First-principles data

G0W0@ωB97X-D3(BJ)//ωB97X-D3(BJ) predicts that gaseous Cr(C6H6)(CO)3 (name: (benzene)tricarbonylchromium) (remark: not checked against measurements) has a binding energy of occupied level 1 (counted from the highest, with levels of like energy grouped) of 7.2 eV, a binding energy of occupied level 2 (counted from the highest, with levels of like energy grouped) of 7.2 eV, a binding energy of occupied level 3 (counted from the highest, with levels of like energy grouped) of 10.9 eV, a binding energy of occupied level 4 (counted from the highest, with levels of like energy grouped) of 13.1 eV, a binding energy of occupied level 5 (counted from the highest, with levels of like energy grouped) of 13.3 eV and a binding energy of occupied level 6 (counted from the highest, with levels of like energy grouped) of 14.6 eV.

G0W0@ωB97X-D3(BJ)//ωB97X-D3(BJ) gives gaseous Y(NH2)2 (name: diamidoyttrium) (remark: not checked against measurements) a binding energy of occupied level 1 (counted from the highest, with levels of like energy grouped) of 5.6 eV, a binding energy of occupied level 2 (counted from the highest, with levels of like energy grouped) of 9.2 eV, a binding energy of occupied level 3 (counted from the highest, with levels of like energy grouped) of 9.3 eV, a binding energy of occupied level 4 (counted from the highest, with levels of like energy grouped) of 11.9 eV, a binding energy of occupied level 5 (counted from the highest, with levels of like energy grouped) of 12.3 eV and a binding energy of occupied level 6 (counted from the highest, with levels of like energy grouped) of 15.5 eV.

G0W0@ωB97X-D3(BJ)//ωB97X-D3(BJ) gives gaseous ZnCl(OPh) (name: chloro(phenoxo)zinc) a binding energy of occupied level 1 (counted from the highest, with levels of like energy grouped) of 8.4 eV.

G0W0@ωB97X-D3(BJ)//ωB97X-D3(BJ) gives gaseous Ta(NH2) (name: amidotantalum) (remark: not checked against measurements) a binding energy of occupied level 1 (counted from the highest, with levels of like energy grouped) of 6.6 eV, a binding energy of occupied level 2 (counted from the highest, with levels of like energy grouped) of 6.9 eV, a binding energy of occupied level 3 (counted from the highest, with levels of like energy grouped) of 7.2 eV, a binding energy of occupied level 4 (counted from the highest, with levels of like energy grouped) of 7.5 eV, a binding energy of occupied level 5 (counted from the highest, with levels of like energy grouped) of 10.4 eV and a binding energy of occupied level 6 (counted from the highest, with levels of like energy grouped) of 13.8 eV.

G0W0@ωB97X-D3(BJ)//ωB97X-D3(BJ) gives gaseous SeCl(SH) (name: chloro(sulfanyl)selenium) a binding energy of occupied level 1 (counted from the highest, with levels of like energy grouped) of 9.4 eV, a binding energy of occupied level 2 (counted from the highest, with levels of like energy grouped) of 10.5 eV, a binding energy of occupied level 3 (counted from the highest, with levels of like energy grouped) of 11.4 eV, a binding energy of occupied level 4 (counted from the highest, with levels of like energy grouped) of 12.5 eV, a binding energy of occupied level 5 (counted from the highest, with levels of like energy grouped) of 13.3 eV and a binding energy of occupied level 6 (counted from the highest, with levels of like energy grouped) of 13.9 eV.

G0W0@ωB97X-D3(BJ)//ωB97X-D3(BJ) predicts that gaseous ICl2 (name: iodine dichloride) (remark: not checked against measurements) has a binding energy of occupied level 1 (counted from the highest, with levels of like energy grouped) of 10.3 eV, a binding energy of occupied level 2 (counted from the highest, with levels of like energy grouped) of 10.3 eV, a binding energy of occupied level 3 (counted from the highest, with levels of like energy grouped) of 10.5 eV, a binding energy of occupied level 4 (counted from the highest, with levels of like energy grouped) of 11.6 eV, a binding energy of occupied level 5 (counted from the highest, with levels of like energy grouped) of 12.1 eV and a binding energy of occupied level 6 (counted from the highest, with levels of like energy grouped) of 12.3 eV.

G0W0@ωB97X-D3(BJ)//ωB97X-D3(BJ) gives gaseous PtF4 (name: platinum tetrafluoride) (remark: not checked against measurements) a binding energy of occupied level 1 (counted from the highest, with levels of like energy grouped) of 12.5 eV, a binding energy of occupied level 2 (counted from the highest, with levels of like energy grouped) of 13.1 eV, a binding energy of occupied level 3 (counted from the highest, with levels of like energy grouped) of 13.4 eV, a binding energy of occupied level 4 (counted from the highest, with levels of like energy grouped) of 13.6 eV, a binding energy of occupied level 5 (counted from the highest, with levels of like energy grouped) of 14.2 eV and a binding energy of occupied level 6 (counted from the highest, with levels of like energy grouped) of 14.2 eV.

G0W0@ωB97X-D3(BJ)//ωB97X-D3(BJ) gives gaseous CBrI (name: bromoiodomethylene) a binding energy of occupied level 1 (counted from the highest, with levels of like energy grouped) of 9.2 eV, a binding energy of occupied level 2 (counted from the highest, with levels of like energy grouped) of 10.2 eV, a binding energy of occupied level 3 (counted from the highest, with levels of like energy grouped) of 10.5 eV, a binding energy of occupied level 4 (counted from the highest, with levels of like energy grouped) of 12.6 eV, a binding energy of occupied level 5 (counted from the highest, with levels of like energy grouped) of 12.8 eV and a binding energy of occupied level 6 (counted from the highest, with levels of like energy grouped) of 13.8 eV.